DFT results

lead zinc selenide (PbZnSe$_{2}$) (space group P3m1, #156) was studied in PET-MAD-S 1.6 (machine-learned potential) (remark: doubtful: it relaxed to a cell whose proportions differ from the given one's by over 8%), where its volume per atom equals 27.2 Å³ per atom.
ZnIn$_{5}$ intermetallic (space group R32, #155) was studied in MACE-MPA-0 (machine-learned potential), where its volume per atom equals 25.5 Å³ per atom.